Formula & Symmetry & Functional & Result \\
\hline
Mg2HgSe3 & #9 & r2SCAN+rVV10 & field gradient Vzz (Hg) -0.88 ×10²¹ V/m²; field gradient's asymmetry (Hg) 0.99; quadrupole coupling size (Hg) 8.23 MHz; highest NQR line (Hg) 4.74 MHz \\
Pd4PtBi & #12 & r2SCAN & field gradient Vzz (Pt) 16.6 ×10²¹ V/m²; field gradient's asymmetry (Pt) 0.03 \\
Sr2Pt2Sb & #71 & r2SCAN+rVV10 & field gradient Vzz (Pt) 36.4 ×10²¹ V/m²; field gradient's asymmetry (Pt) 0.48 \\
WFe2Pt3 & #123 & r2SCAN & field gradient Vzz (W) 4.08 ×10²¹ V/m² \\
La2PtSn2 & #12 & r2SCAN & field gradient Vzz (Pt) 13.8 ×10²¹ V/m²; field gradient's asymmetry (Pt) 0.47 \\
Cu2AgAu & P4/mmm & r2SCAN & field gradient Vzz (Au) 1.54 ×10²¹ V/m²; field gradient's asymmetry (Au) 0.00; quadrupole coupling size (Au) 20.4 MHz; highest NQR line (Au) 10.2 MHz \\
Hf2Ni3AuAl2 & #156 & r2SCAN & field gradient Vzz (Au) -13.1 ×10²¹ V/m²; field gradient's asymmetry (Au) 0.00; quadrupole coupling size (Au) 173 MHz; highest NQR line (Au) 86.5 MHz \\
Ca3Ir2Ga2 & Pbcm & r2SCAN & field gradient Vzz (Ir) -27.5 ×10²¹ V/m²; field gradient's asymmetry (Ir) 0.83; quadrupole coupling size (Ir) 543 MHz; highest NQR line (Ir) 302 MHz \\
ErPt2 Laves phase & - & r2SCAN & field gradient Vzz (Pt) -25.0 ×10²¹ V/m²; field gradient's asymmetry (Pt) 0.00 \\
Ca4IrO6 & #167 & r2SCAN & field gradient Vzz (Ir) -26.4 ×10²¹ V/m²; field gradient's asymmetry (Ir) 0.69; quadrupole coupling size (Ir) 520 MHz; highest NQR line (Ir) 280 MHz \\
SrIrAl4 & #51 & r2SCAN & field gradient Vzz (Ir) -7.86 ×10²¹ V/m²; field gradient's asymmetry (Ir) 0.72 \\
La5Pt2Ge5 & #12 & r2SCAN & field gradient Vzz (Pt) 47.5 ×10²¹ V/m²; field gradient's asymmetry (Pt) 0.09 \\